Computed values

Within r²SCAN, ScTiIrZn (F-43m) is found to have a scandium 3d occupation number per atom of 2.0, a normalized first moment of the occupied Sc 3d projected density of states about E_F of -2.59 eV, a titanium 3d occupation number per atom of 3.0, a normalized first moment of the occupied Ti 3d projected density of states about E_F of -1.99 eV, an iridium 5d occupation number per atom of 8.0 and a normalized first moment of the occupied Ir 5d projected density of states about E_F of -3.29 eV.